Simulation summary

B2 RuAl in Pm-3m, (110) plane strained biaxially by -1.5%; LDA; lowest ω_opt(Γ) (< 0 if imaginary): 320.6 1/cm
MoAgPt in I4mm; PBEsol; lowest ω_opt(Γ) (< 0 if imaginary): 104.1 1/cm; ab-plane electron-phonon resistivity at room temperature: 14.80 μΩ cm; phonon-limited resistivity along the c axis at room temperature: 17.21 μΩ cm; λ: 0.418; 300 K electron mean free path: 8.109 nm
ordered Cd0.5Zn0.5Te in P-4m2; Stillinger-Weber (force field); lowest ω_opt(Γ) (< 0 if imaginary): 49.37 1/cm
BiSbSTeSe in Cm; PET-OMat-S+D3(BJ) (machine-learned potential); lowest ω_opt(Γ) (< 0 if imaginary): 42.13 1/cm
RbNaOsO4 in I-4; HSE06; lowest ω_opt(Γ) (< 0 if imaginary): 76.53 1/cm
Pd3Ag in Pm-3m, -2.25% biaxial strain in the (001) plane; PBEsol; lowest ω_opt(Γ) (< 0 if imaginary): 141.9 1/cm
ZrPtCoAl in F-43m; HSE06 (remark: not the ground state); lowest ω_opt(Γ) (< 0 if imaginary): 146.6 1/cm
BaSrB2Se5 in P1; PBEsol; lowest ω_opt(Γ) (< 0 if imaginary): 41.32 1/cm; average high-frequency dielectric constant: 5.053; directionally averaged long-wavelength refractive index: 2.248
ordered Sc0.25Ga0.25Al0.5N in P3m1; PET-OMat-S (machine-learned potential); lowest ω_opt(Γ) (< 0 if imaginary): 115.2 1/cm; average lattice thermal conductivity at room temperature: 62.97 W/m-K; κ_L (⊥ c, 300 K): 79.82 W/m-K; κ_ph ∥ c at room temperature: 29.26 W/m-K; directionally averaged lattice thermal conductivity at room temperature without isotope scattering: 64.27 W/m-K
TiRhPdAg in Pmmm; PET-MAD-S 1.6 (machine-learned potential); lowest ω_opt(Γ) (< 0 if imaginary): 87.58 1/cm
Ca2Fe4B4ON in Cmmm; PET-OMat-S (machine-learned potential); lowest ω_opt(Γ) (< 0 if imaginary): 122.0 1/cm
ZrNbGe2Sb2 in P4mm, (001) plane strained biaxially by -2%; MACE-MPA-0 (machine-learned potential); lowest ω_opt(Γ) (< 0 if imaginary): 104.7 1/cm
Na2ZnGeS3Te in Cm, using the Ag2ZnGeS3Te cell parameters; r2SCAN; lowest ω_opt(Γ) (< 0 if imaginary): 39.80 1/cm
Mg7S2Se3Te2 in R3m, (0001) plane strained biaxially by -1%; PBEsol; lowest ω_opt(Γ) (< 0 if imaginary): 21.03 1/cm
Mg6La4LiAg in Fmm2; r2SCAN; lowest ω_opt(Γ) (< 0 if imaginary): 35.64 1/cm
ScGeNO2 in Imma; BEEF-vdW; lowest ω_opt(Γ) (< 0 if imaginary): -247.7 1/cm
K2Mg2Si2O7 in P-31m, at 4.5 GPa; PBEsol; lowest ω_opt(Γ) (< 0 if imaginary): 142.4 1/cm
ordered Hg0.2Zn0.8Te in R3m; r2SCAN; lowest ω_opt(Γ) (< 0 if imaginary): 20.97 1/cm
Mo4ZnC2P in P-6m2; MACE-MPA-0 (machine-learned potential); lowest ω_opt(Γ) (< 0 if imaginary): 79.85 1/cm
PbHgSnS3 in P3m1; PET-OMat-S (machine-learned potential); lowest ω_opt(Γ) (< 0 if imaginary): 38.97 1/cm
K2CuBr in Cmcm; r2SCAN; lowest ω_opt(Γ) (< 0 if imaginary): 23.50 1/cm
InGa2BPN3 in Cm; r2SCAN; lowest ω_opt(Γ) (< 0 if imaginary): -496.9 1/cm
MnCuAl in P4/nmm; SevenNet-0 (machine-learned potential); lowest ω_opt(Γ) (< 0 if imaginary): 130.9 1/cm
TiNbO4 in I-4m2, -2% uniaxial strain along [001]; PBEsol; lowest ω_opt(Γ) (< 0 if imaginary): 135.3 1/cm
KTlO2 in R-3m; r2SCAN; lowest ω_opt(Γ) (< 0 if imaginary): 105.6 1/cm; average high-frequency dielectric constant: 4.559; directionally averaged long-wavelength refractive index: 2.135
TlSnI3 in R-3; PBEsol; lowest ω_opt(Γ) (< 0 if imaginary): 19.20 1/cm
LaNiAgGa in R3m; HSE06; lowest ω_opt(Γ) (< 0 if imaginary): 94.87 1/cm
Lu2Ge2O7 in C2/m; HISS; lowest ω_opt(Γ) (< 0 if imaginary): 84.56 1/cm
BaIrSnO6 in P312; HSEsol (remark: not the ground state); lowest ω_opt(Γ) (< 0 if imaginary): 90.50 1/cm
CsRbPdCl4 in Pmmm; N12; lowest ω_opt(Γ) (< 0 if imaginary): 46.94 1/cm; average high-frequency dielectric constant: 2.505; directionally averaged long-wavelength refractive index: 1.583
LiCdAlTe3 in Cm; PBEsol; lowest ω_opt(Γ) (< 0 if imaginary): 35.55 1/cm; average high-frequency dielectric constant: 7.065; directionally averaged long-wavelength refractive index: 2.658
Mo2N in P-31m, using the V2N cell parameters; PET-OMat-S (machine-learned potential); lowest ω_opt(Γ) (< 0 if imaginary): 144.7 1/cm